According to r2SCAN, As substituting for Si (site 2 of 3) in SnGe12Si3 (space group P3m1) (1 in 9) has a substitution energy of 0.5 eV.

At the PBEsol level, In replacing Ir in Ca₅Ir₃O₁₂ (space group P6̄2m, no. 189) (1 in 6) shows a substitution energy of -0.8 eV.

According to r2SCAN, Ga replacing Zn in La₂ZnN₂ (space group I4/mmm, no. 139) (1 in 5) has a substitution energy of -0.6 eV.

According to HSE06, Si replacing Sb in ordered In₀.₅Al₀.₅P₀.₅Sb₀.₅ (space group Pmc2₁, no. 26) (1 in 8) (remark: doubtful) has a substitution energy of 1.2 eV.

According to MACE-MPA-0 (machine-learned potential), Zr replacing Y in YCoGe (space group P4/nmm, no. 129) (1 in 8) has a substitution energy of 0.2 eV.

At the SevenNet-0 (machine-learned potential) level, B replacing Zn (site 2 of 2) in CdZn₂Te₃ (space group C222₁, no. 20) (1 in 8) shows a substitution energy of 2.3 eV.

At the HSE06 level, Sn replacing Ti in pseudobrookite-type Al₂TiO₅ (1 in 6) shows a substitution energy of 5.2 eV.

At the HSE06 level, Ga replacing B in Y₂Ru₂BSi₂ (space group C2/m, no. 12) (1 in 4) (remark: doubtful: it includes the strain energy of another functional's geometry) shows a substitution energy of 1.8 eV.

At the r2SCAN level, Na substituting for Sn in SnSb2Te4 (space group R-3m) (1 in 4) (remark: doubtful: it includes the strain energy of another functional's geometry) shows a substitution energy of -1.2 eV.

At the r2SCAN level, Br replacing S in PtPS (space group P2₁3, no. 198) (1 in 16) shows a substitution energy of 1.6 eV.

According to r2SCAN, Hf substituting for Nb in 2H-NbSe2 (space group P63/mmc) (1 in 8) (remark: doubtful: it includes the strain energy of another functional's geometry) has a substitution energy of -0.8 eV.

At the HSE06 level, F substituting for O (5-fold site) in Rb3FeO3 (space group C2/m) (1 in 12) shows a substitution energy of -1.2 eV.

According to SG4, Au substituting for Ag (next to 7 Ag and 6 Cu) in Ag5Cu3 (space group Pmm2) (1 in 20) (remark: doubtful: it includes the strain energy of another functional's geometry) has a substitution energy of -0.3 eV.

According to r2SCAN, Cl replacing Te (next to 2 Hg and 2 Zn) in ordered Hg₀.₅Zn₀.₅Se₀.₂₅Te₀.₇₅ (space group P4̄m2, no. 115) (1 in 12) has a substitution energy of 0.0 eV.

According to rev-vdW-DF2, Sb replacing Sn in D019 Ni₃Sn (1 in 6) (remark: doubtful: it includes the strain energy of another functional's geometry) has a substitution energy of 0.2 eV.

According to r2SCAN, Pd replacing Si (site 3 of 3) in 6H-SiC (space group P6₃mc, no. 186) (1 in 24) has a substitution energy of 5.2 eV.

At the PBEsol level, Sn substituting for Si in Sr3SiO (space group Pnma) (1 in 8) shows a substitution energy of -0.8 eV.

At the r2SCAN level, Mg replacing Sc (site 1 of 3) in Sc₅IrZn₄ (space group P4/mmm, no. 123) (1 in 20) shows a substitution energy of 0.5 eV.

At the BEEF-vdW level, Fe replacing Ni in NbNi₂Al₅ (space group C2/m, no. 12) (1 in 8) (remark: doubtful) shows a substitution energy of 0.5 eV.

According to PBEsol, W replacing In in InN (1 in 18) has a substitution energy of 0.7 eV.

According to HSE06, Se replacing O (site 2 of 4) in Ga₂GeO₅ (space group Pnnm, no. 58) (1 in 20) has a substitution energy of 3.9 eV.

At the PBEsol level, Mn replacing Cu in MgHfNiCu (space group F4̄3m, no. 216) (1 in 8) shows a substitution energy of 0.6 eV.

According to MS-B86bl, In substituting for Al in Fe4AlSi3 (space group P4/mmm) (1 in 4) (remark: doubtful: it includes the strain energy of another functional's geometry) has a substitution energy of 3.2 eV.

According to SevenNet-0 (machine-learned potential), Li replacing Ni in RhNi₂Al₃ (space group P4/mmm, no. 123) (1 in 8) has a substitution energy of 0.8 eV.